Calculated properties

r2SCAN predicts that ZrZn2Ga (space group P4/mmm) has a DOS(EF) of 0.29 per eV per atom.
r2SCAN predicts that ZrRhIr2 (space group P4/mmm) has a DOS(EF) of 0.66 per eV per atom.
r2SCAN predicts that RuIrPd (space group P3m1) has a DOS(EF) of 1.04 per eV per atom.
r2SCAN+U gives BaSr4Fe5O15 (space group P4/mmm) a DOS(EF) of 0.11 per eV per atom.